{"formula": "TlSe-type InGaSe2", "sg": "I4/mcm", "case": "+3.6% biaxial strain in the (001) plane, other dimensions held", "xc": "HSEsol+SOC", "calculated smallest direct gap [eV]": 0.324, "energy relative to the unstrained cell [meV/atom]": 12.66, "mean in-plane stress, positive in tension [GPa]": 2.071}
{"formula": "Cs3HO4S", "sg": "P-43m", "xc": "SevenNet-l3i5 (machine-learned potential)", "bulk modulus [GPa]": 23}
{"formula": "TiAu6Al6", "sg": "Immm", "xc": "PET-OMat-S (machine-learned potential)", "shear modulus (Hill average) [GPa]": 27.87, "Young's modulus (Hill average) [GPa]": 77.05, "Poisson's ratio (Hill average)": 0.382, "longitudinal speed of sound in a polycrystal [km/s]": 3.829, "transverse speed of sound in a polycrystal [km/s]": 1.671, "elastic Debye temperature [K]": 215.1}
{"formula": "MoSe8W3", "sg": "P-6m2", "xc": "rev-vdW-DF2", "calculated band gap [eV]": 0.9}